Computed values

| compound | symmetry | theory | result |
|---|---|---|---|
| TiTa₅C₄ | No. 12 | r2SCAN meta-GGA | C44 141 GPa; C55 112 GPa; C66 134 GPa; C15 -3.6 GPa; C25 2.8 GPa; C35 16.2 GPa |
| CoNi₂ | No. 71 | r2SCAN meta-GGA | C44 153 GPa; C55 38.3 GPa; C66 146 GPa |
| Li2CuAs | P63/mmc | r2SCAN meta-GGA | C11 157 GPa; C12 46.8 GPa; C13 11.8 GPa; C33 87.9 GPa; C44 27.8 GPa |
| Ag3Zn4Al4 | P-1 | r2SCAN meta-GGA | C45 -3.7 GPa; C46 0.3 GPa; C56 7.6 GPa |